Calculated properties

Compound  System  Functional  Remark  Result
amorphous ternary oxide containing gallium and zinc in a mole ratio of 1 to 2  O atom (bonded to 1 Ga and 3 Zn at 1.91 to 2.21 Å), defect-free, melt-quenched sample 5  r2SCAN with semicore states  such values missed their lab check; a learned potential made the glass  quadrupole coupling C_Q of ¹⁷O 3.39 MHz
amorphous phase of In-Ga-Zn-O with 1:4:1 cation stoichiometry  O atom (bonded to 3 Ga and 1 Zn at 1.84 to 2.19 Å), defect-free, melt-quenched sample 4  r2SCAN with semicore states  such values missed their lab check; a learned potential made the glass  quadrupole coupling C_Q of ¹⁷O 3.48 MHz
amorphous ternary oxide containing gallium and zinc in a mole ratio of 1 to 5  O atom (bonded to 1 Ga and 2 Zn; 3.00 Å from the defect) at interstitial H (charge -1; as H on metal; nearest metals Zn at 1.6 Å, Zn at 1.7 Å, Zn at 2.7 Å, Zn at 2.9 Å and Zn at 3.0 Å)  DFT (r2SCAN)  such values missed their lab check; a learned potential made the glass; usually not the lowest form at this charge; includes a lasting rearrangement of the glass  quadrupole coupling C_Q of ¹⁷O 5.63 MHz; field-gradient asymmetry η 0.35
amorphous phase of In-Ga-Zn-O with 5:1:6 cation stoichiometry  O atom (bonded to 1 In and 3 Zn; 3.01 Å from the defect) at an O vacancy holding one H (charge -1; as H on metal; the missing O was bonded to 2 In and 1 Ga; nearest metals Ga at 1.6 Å, In at 1.7 Å, In at 2.4 Å, Zn at 3.3 Å and Zn at 3.7 Å)  DFT (r2SCAN)  such values missed their lab check; a learned potential made the glass; it may ionize in a larger cell; metals trap two of the electrons, and in HSE06 such forms are almost never as stable as charge +1  quadrupole coupling C_Q of ¹⁷O 2.69 MHz; field-gradient asymmetry η 0.14
amorphous phase of In-Ga-Zn-O with 4:1:1 cation stoichiometry  O atom (bonded to 3 In and 1 Ga at 1.88 to 2.47 Å), defect-free, melt-quenched sample 5  LAK on r2SCAN geometries  such values missed their lab check; a learned potential made the glass  quadrupole coupling C_Q of ¹⁷O 2.32 MHz
amorphous phase of In-Ga-Zn-O with 2:1:2 cation stoichiometry  O atom (bonded to 1 In, 1 Ga and 2 Zn at 1.91 to 2.24 Å), defect-free, melt-quenched sample 7  LAK on r2SCAN geometries  such values missed their lab check; a learned potential made the glass  quadrupole coupling C_Q of ¹⁷O 2.14 MHz
amorphous In-Ga oxide (In:Ga = 1:2)  O atom (bonded to 1 In and 2 Ga; to 2 In and 2 Ga without the defect; 3.15 Å from the defect) at interstitial H (charge +1; as a hydroxyl; nearest metals Ga at 2.4 Å, Ga at 2.5 Å, In at 3.0 Å, Ga at 3.2 Å and Ga at 3.3 Å)  LAK on r2SCAN geometries  such values missed their lab check; a learned potential made the glass; includes a lasting rearrangement of the glass  quadrupole coupling C_Q of ¹⁷O 4.19 MHz
amorphous ternary oxide containing indium and gallium in a mole ratio of 1 to 5  O atom (bonded to 1 In and 2 Ga at 1.86 to 2.07 Å), defect-free, melt-quenched sample 4  r2SCAN with semicore states  such values missed their lab check; a learned potential made the glass  quadrupole coupling C_Q of ¹⁷O 5.64 MHz